{"formula": "monoclinic zirconium(IV) oxide", "sg": "P21/c, no. 14", "case": "fluorine–aluminum complex (F_i–Al_Zr), charge -1, spin 1/2, about C1 symmetry, nucleus: Zr with 7 O at 2.09 to 2.29 Å and 1 F at 2.15 Å, 2.21 Å from the atom with the most spin", "xc": "PBEsol on HSE06 geometries", "remark": "this charge is never the stable one", "quadrupole coupling eQVzz/h of ⁹¹Zr [MHz]": -27.1, "net spin on the atom (in its Voronoi cell) [electrons]": -0.010}